Computed values

Within rev-vdW-DF2, the transition state for diffusion of F into the Mo/Si-terminated tetragonal MoSi2(110) surface (the most weakly bound atom of an adsorbed layer of 5.6 F atoms/nm² (3 per cell), with the others left on the surface, between its most stable site on the surface and that 2.15 to 4.3 Å deep) (remark: the saddle leads to a state with a displaced host atom) is found to have a height of F above the clean surface's top atoms of -2.74 Å, a distance from F to the nearest Mo of 2.13 Å, a distance from F to the nearest Si of 2.36 Å, a distance from F to the nearest other F of the layer of 5.88 Å and a Bader charge of F of -0.77 e.
Within rev-vdW-DF2, the F in-diffusion saddle point at the (111)-oriented Cu surface (adsorbed fluorine at 5.9 atoms per nm² (3 per cell), only the most loosely bound atom going subsurface, between its most favorable sites on the surface and at most 2.15 Å below it) (remark: the saddle leads to a state with another adatom moved) is found to have a height of F above the clean surface's top atoms of -0.62 Å, a distance from F to the nearest Cu of 2.07 Å, a distance from F to the nearest F of 2.46 Å, a distance from F to the nearest other F of the layer of 2.46 Å and a Bader charge of F of -0.74 e.
the transition state for diffusion of F into the Si/Ti-terminated C54-TiSi2(131) surface (axes a < b < c, the most weakly bound atom of an adsorbed layer of 5.4 F atoms/nm² (4 per cell), with the others left on the surface, between its most stable site on the surface and that up to 2.15 Å deep) was studied in rev-vdW-DF2 (remark: the saddle leads to a state with a displaced host atom), where its height of F above the clean surface's top atoms equals -0.42 Å, its distance from F to the nearest Si equals 1.87 Å, its distance from F to the nearest Ti equals 1.98 Å, its distance from F to the nearest other F of the layer equals 3.00 Å and its Bader charge of F equals -0.90 e.